compound; symmetry; system; theory; remark; result
wurtzite AlN; P63mc; vacancy of Al, net spin 2 μB at charge -1 and 1 μB at charge -2; r2SCAN; such values missed their lab check; "emission FWHM at 0 K for electron capture in charge state -1 0.42 eV; spectral width of the emission at T = 0 K (h⁺ capture, initial q = -2) 0.41 eV"
amorphous In-Ga-Zn oxide (In:Ga:Zn = 10:1:1); -; "O atom (bonded to 4 In; 3.90 Å from the defect) at an O vacancy holding two H (charge +2; as one H on metal and a hydroxyl; the missing O was bonded to 4 In; nearest metals In at 2.1 Å, In at 2.2 Å, In at 2.3 Å, In at 2.3 Å and In at 3.4 Å)"; r2SCAN; "such values missed their lab check; a learned potential made the glass; the sign means little, as η is near 1"; "C_Q(¹⁷O) 2.62 MHz; EFG asymmetry parameter η 0.94"
TiSi2 (titanium silicide); Fddd, No. 70; neutral vacant Ti site, with pure titanium as the reservoir for the removed atom; PBEsol on rescaled r2SCAN geometries; not checked against measurements; E_form 4.15 eV
one N atom on free-standing monolayer h-BN with a single N vacancy; -; the relaxed defect's two sides differ, and one is called the upper, where it lands from above; r2SCAN+rVV10; -; calculated occupied–unoccupied gap at the Brillouin-zone centre (71-atom periodic sheet) 5.18 eV
B- and P-doped silica glass with B:P:Si = 3:2:14 (simulated as Si28B6P4O75); -; one NH3 molecule, at the limiting constriction of one cell, ringed by 7 Si, 1 B, 1 P and 9 O atoms, centre 2.09 Å from the nearest atom of the unperturbed matrix, nearest contact H–O at 2.24 Å; transition-state theory on r2SCAN+rVV10; "not checked against measurements; the glass is a bond-switching model; a lower path may be missing; uncertain by an order of magnitude or more; a real film may be far more permeable"; "log10(P in mol/m/s/Pa) for the given cell, dilute-gas regime, 200 °C -20.3; log10(P in mol/m/s/Pa) for the given cell, dilute-gas regime, 400 °C -18.8; log10(P in mol/m/s/Pa) for the given cell, dilute-gas regime, 900 °C -17.1"
single-layer GeS with the SnS-type structure; -; biaxial strain of +1%, optimized from a polar starting geometry; LDA; not checked against measurements; "lattice parameter (armchair) 4.004 Å; a_zigzag 3.752 Å; thickness d (outermost atomic plane to outermost atomic plane) 2.41 Å; armchair-axis polar displacement δ of the metal atoms 0.350 Å; in-plane 2D polarization 363 pC/m; Z_eff per metal atom over its polar displacement 4.9 e"
amorphous Al2O3 with 7.2 OH per nm², carrying the product of O-H* + Ru(PhEt)(Et-chd) → O-Ru(PhEt)(Et-chd·H)*; -; reaction Ru(PhEt)(Et-chd·H)* + H2 → Ru(Et-chd·H)(H2)* + PhEt (with further changes of bonds), 1.11 nm² cell; HSE06-D3(BJ)//r2SCAN+rVV10; "not checked against measurements; a higher saddle may lie on the way; a lower path may exist; one patch of a glass that a learned potential made; the slab has a lower form"; "activation energy Ea referenced to the adsorbed state 0.23 eV; transition-state energy referenced to the reactants at infinite separation 0.10 eV"
Si0.75Ge0.25 (001) 2x1, clean, fully strained to Si, in-plane strain −1.0%; -; reaction Si2H6(g) → Si2H5* + H* (dissociative adsorption) at the two atoms of one dimer (bare Si and bare Si), 2.36 nm² surface cell; r2SCAN+rVV10; one random arrangement of the alloy; "change in activation energy on including ZPE, with the adsorbed state as the initial state -0.02 eV; ZPE correction to the apparent activation barrier, measured from the separated reactants 0.00 eV; ZPE correction to the adsorption energy of the unreacted adsorbed state 0.02 eV; ZPE contribution to the overall reaction energy, from the separated reactants to the product 0.04 eV"